- Rb4GaVF12 [P-3m1, trigonal], neutral interstitial O atom (O_i), supercell of 36 atoms: GGA-PBEsol largest shift of a host atom 0.834 Å
- WMo3S4Te4 [Pm, monoclinic], substitutional P on the S site (P_S) (site 3 of 4), x_P = 25%: PBE+D3(BJ) (remark: doubtful: the average over energy may be far from the value at the Fermi level itself, and can even change the other way) density of states within about 0.4 eV of the Fermi level 0.347 states/eV per atom
- BaSrCa2Ti4O12 [I4/mmm, tetragonal]: rigid-ion Morse (force field) volume 11.9 Å³ per atom
- LiCoF4(010) [P21/c, monoclinic], 9.6 Å slab: PBE+U (remark: not the ground state; doubtful: it includes the strain energy of another functional's geometry) surface energy 0.51 J/m²
- beta-Sn(110) [I41/amd, tetragonal], 8.2 Å slab: GGA-PBEsol work function 4.43 eV [observed: Sn (β (white), I41/amd): work function 4.42 eV (photoelectric)]
- SiO2(110) [C2221, orthorhombic], 4.3 Å slab: GGA-PBEsol electron affinity 2.83 eV [observed: SiO2 (phase not stated): electron affinity 0.9 eV]
- LiBi(110) [P4/mmm, tetragonal], 9.4 Å slab: AM05 density of states within about 0.2 eV of the Fermi level 0.519 states/eV per atom
- W2Mo2STe7 [Pm, monoclinic]: rev-vdW-DF2 lattice constant a 6.035 Å, lattice constant b 3.489 Å, lattice constant c 14.01 Å
- Co, (0001) film, about 12 Å thick, with Ir for the outermost Co: GGA-PBE density of states within about 0.2 eV of the Fermi level 1.016 states/eV per atom, spin polarisation near the Fermi level -30.02 %, largest spin moment on one atom 1.724 μB
- Ba2NaAgCu2O4 [P-1, triclinic], neutral Ba vacancy (V_Ba), supercell of 30 atoms: GGA-PBE net spin moment of the cell 2 μB, largest spin moment on one atom 0.245 μB
- fluorite-type CoSi2(111) [Fm-3m, cubic], 12.4 Å slab: PET-OMat-S (machine-learned potential) surface energy 1.28 J/m²
- chalcopyrite MgSnAs2 [I-42d], (110) surface, 8.6 Å film: SevenNet-0 (machine-learned potential) surface energy 0.47 J/m²